DFT results

GaH4Br [No. 1] | r2SCAN + spin-orbit coupling | valence spin splitting: 220 meV | conduction spin splitting: 70 meV
Ca4PdGa3 [No. 25] | r²SCAN | field gradient Vzz (Pd): -7.84 ×10²¹ V/m² | field gradient's asymmetry (Pd): 0.61 | quadrupole coupling size (Pd): 125 MHz | highest NQR line (Pd): 35.3 MHz
SrSnVF6 [P-31c] | r2SCAN+U | other spins edge below the valence band top: 2.33 eV | other spins edge above the conduction band bottom: 0.03 eV
CaHf4(PO4)6 [No. 148] | r²SCAN | volume: 14.4 Å³/atom
Sr2Al7Si [No. 115] | r²SCAN | colour CIELAB (L*): 82 | colour CIELAB (a*): 0.00 | colour CIELAB (b*): -3 | colour CIELAB (C*): 3
CsCuPdF5 [No. 74] | r²SCAN | net magnetic moment: 0.00 μB/atom
maxwellite (NaFe(AsO4)F) | r2SCAN+U | volume: 12.1 Å³/atom
MgCuIn2 [No. 63] | r²SCAN | formation energy: -0.09 eV/atom
HfCuGe [No. 62] | r²SCAN | states at the Fermi level: 0.40 per eV per atom
KAsBr3 [No. 12] | r2SCAN+rVV10 | calculated least direct gap: 2.64 eV
RaPuF6 [R-3m] | r2SCAN+U | sizes of spin moments (with spin-orbit coupling, Pu): 3.35 μB | net spin moment (with spin-orbit coupling): 3.84 μB per formula unit
Sr4SbNTe [No. 63] | r2SCAN+rVV10 | mean Bader charge (Sr): 1.40 e | mean Bader charge (Sb): -2.05 e | mean Bader charge (N): -2.01 e | mean Bader charge (Te): -1.55 e
Cu4Au3Zn4 [No. 71] | r²SCAN | states at Fermi level with spin-orbit coupling: 0.25 per eV per atom
TaRhB3 [Cmcm] | r²SCAN | nearest neighbours (B–B): 1.80 Å | nearest neighbours (Rh–B): 2.19 Å | nearest neighbours (Ta–B): 2.43 Å
MgHfZrCu [No. 99] | r²SCAN | plasma frequency: 3.51 eV | rms Fermi velocity: 5.08 ×10⁵ m/s | resistivity times mean free path: 21.8 ×10⁻¹⁶ Ω m² | lowest plasma frequency: 2.88 eV | highest plasma frequency: 3.78 eV | resistivity times mean free path along best axis: 19.0 ×10⁻¹⁶ Ω m²
LaGa [No. 221] | r²SCAN | electrons per atom (filled shells, Ga 4p): 1.9 | band centre from the Fermi level (filled shells, Ga 4p): -1.39 eV